First-principles data

rev-vdW-DF2 gives the loss of one O atom from adsorbed CH2CHCHCH2O to the Ru(0001) surface, leaving CH2CHCHCH2* and O* (remark: not checked against measurements) a ΔE_rxn (species adsorbed separately) of -1.00 eV.
RPBE//rev-vdW-DF2 gives the BHN(CH3)2* fragmentation step giving N(CH3)2* + BH* on an Mo(111) slab (remark: not checked against measurements) a ΔE_rxn (species adsorbed separately) of 0.13 eV.
RPBE//r²SCAN+rVV10 gives the reaction O-GaMe2* + O → O-GaMe(CH2)* + OH (hydrogen abstraction by a radical; following O-H* + GaMe3 → O-GaMe2* + CH4; the grafted Ga is bonded to one O and one OH of the surface) on OH-terminated α-cristobalite SiO2(101) with 4.9 OH nm⁻² as single silanols (cell area 1.63 nm²) (remark: not checked against measurements) an energy of reaction ΔE_r (reactants and products both separated) of -0.18 eV, a reaction energy from isolated reactants to adsorbed products (before desorption) of -0.07 eV and a ΔE for desorption of the volatile product of -0.11 eV.
optB88-vdW//rev-vdW-DF2 gives Al(C2H5)* + H* → Al* + C2H6* on the Al-terminated Al3Ti(110) surface (remark: this method puts whole depositions too far uphill) a ΔE_rxn (species adsorbed separately) of -0.07 eV.
rev-vdW-DF2 gives CH3C(CH)N* → CH2C(CH)N* + H* on the Si-terminated CoSi2(111) surface (remark: not checked against measurements) a ΔE_rxn (species adsorbed separately) of 0.36 eV.
RPBE//rev-vdW-DF2 gives the reaction Ti(N(CH3)2)3(NH3)(Cp)* → Ti(HN(CH3)2)(N(CH3)2)2(NH2)(Cp)* on N/Ti-terminated TiN(100) (remark: this method puts whole depositions too far uphill) a ΔE_rxn (species adsorbed separately) of -0.17 eV.
rev-vdW-DF2 gives the dissociation step cyclo[CH2CHCHCHCHCH]_ads → C6H6_ads + H_ads on the Rh(211) slab (remark: not checked against measurements) a ΔE_rxn (species adsorbed separately) of -0.60 eV.
RPBE//rev-vdW-DF2 gives the reaction COH* → CO* + H* on Al-terminated γ-TiAl(110) (remark: not checked against measurements) a ΔE_rxn (species adsorbed separately) of -0.78 eV.
rev-vdW-DF2 predicts that the elementary step *SiBr2Cl2 → *SiBr2Cl + *Cl on the Si/Ti-terminated (131) facet of TiSi2 (C54 structure, a < b < c) (remark: not checked against measurements) has a ΔE_rxn (species adsorbed separately) of -2.77 eV.
rev-vdW-DF2 predicts that the reaction Si2H6* + I* → SiH3SiH2* + HI* on Si-terminated hexagonal MoSi2(10-11) (remark: not checked against measurements; the surface itself rearranges; a bond is so stretched that an adsorbate may be little more than its pieces) has a ΔE_rxn (species adsorbed separately) of 0.53 eV.
rev-vdW-DF2//r²SCAN+rVV10 predicts that the reaction Mo(MeCp)(CO)2(NO) → Mo(MeCp)(CO)(NO)* + CO (Mo(MeCp)(CO)2(NO) = dicarbonyl(methylcyclopentadienyl)(nitrosyl)molybdenum) at a full inhibitor layer of (dimethylamino)trimethylsilane (bound by SiMe3(NMe2) + H* → SiC3H9* + C2H7N; 2.7 per nm²) on amorphous Al2O3 surface bearing 7.2 OH groups per nm² (surface cell area 1.11 nm²) (remark: not checked against measurements; one patch of a glass that a learned potential made; the slab has a lower form) has a reaction energy from the separated reactants to the adsorbed products of 1.97 eV and a reaction energy including product desorption, relative to the separated reactants of 1.51 eV.
r²SCAN+rVV10//rev-vdW-DF2 gives the step in which adsorbed NH3 and adsorbed O react to give adsorbed NH2 and adsorbed OH on Al/Rh-terminated RhAl(110) (remark: not checked against measurements) a ΔE_rxn (species adsorbed separately) of 0.27 eV.
optB88-vdW//rev-vdW-DF2 gives the reaction C2H2* → 2 CH* on W(110) (remark: not checked against measurements) a ΔE_rxn (species adsorbed separately) of -0.21 eV.
optB88-vdW//r²SCAN+rVV10 gives the reaction O-H* + RuO4 → O* and (RuO4·H)* on OH-covered Cu2O(100) (5.6 bridging OH per nm²), a model for native Cu oxide (surface cell area 1.43 nm²) (remark: not checked against measurements; its electronic state is in doubt) a reaction energy from the separated reactants to the adsorbed products of -1.01 eV.
HSE06-D3(BJ)//r²SCAN+rVV10 predicts that the reaction Cl* + H* → HCl(g) (recombinative desorption; both atoms leave one Ge atom) with both atoms from the first of two neighbouring top atoms that aren't dimerised (GeH-Cl and GeH-H) on 2×1-reconstructed Si(001), otherwise H-terminated (2.36 nm² supercell) (remark: not checked against measurements) has a reaction energy including product desorption of 1.49 eV, a reaction energy to the adsorbed products, before desorption of 1.22 eV and an energy cost of desorbing the gaseous product from the surface of 0.27 eV.
rev-vdW-DF2 gives bond scission in (CH3)3CNH2* to give CH3C(CH3)CH3* and NH2* on the N-terminated ε-TaN(10-11) slab (remark: not checked against measurements) a ΔE_rxn (species adsorbed separately) of -0.98 eV.
optB88-vdW//rev-vdW-DF2 predicts that the dissociation step *CH3C(CH3)NC(CH3)N → *CH3C(CH3)N + *CH3CN on the (100) facet of CoSi terminated by both Co and Si (remark: not checked against measurements) has a ΔE_rxn (species adsorbed separately) of -0.37 eV.
optB88-vdW//rev-vdW-DF2 predicts that hydrogen abstraction from NH3* by iPr-amd* yielding NH2* and HiPr-amd* on the (111) surface of copper (HiPr-amd: N,N'-diisopropylacetamidine, iPr-amd: N,N'-diisopropylacetamidinate) (remark: not checked against measurements) has a ΔE_rxn (species adsorbed separately) of 0.34 eV.
optB88-vdW//r²SCAN+rVV10 gives the reaction N-H* + RuCp2 → N-Ru(C5H5)* + CpH (RuCp2 = bis(cyclopentadienyl)ruthenium) on AlN(0001), with NH2 on three in four of the top Al atoms and NH3 on the rest (1.00 nm² cell) (remark: not checked against measurements; the gaseous product is hardly bound there; the polar slab has an unscreened field) a reaction energy from the separated reactants to the adsorbed products of 2.73 eV.
r²SCAN+rVV10 gives the reaction [C5HF6O2]* + HfCp(NMe2)3 → NMe2* + [C5HF6O2]Hf(C5H5)(NMe2)2* (HfCp(NMe2)3 = (cyclopentadienyl)tris(dimethylamido)hafnium) at a full inhibitor layer of hexafluoroacetylacetone (enol) (bound by Hhfac + OH* → C5HO2F6* + H2O; 2.5 per nm²), less one molecule per cell, on amorphous HfO2 surface bearing 6.7 OH groups per nm² (surface cell area 1.19 nm²) (remark: not checked against measurements; one patch of a glass that a learned potential made; the reference layer relaxed to a lower form) a reaction energy from the separated reactants to the adsorbed products of -0.19 eV.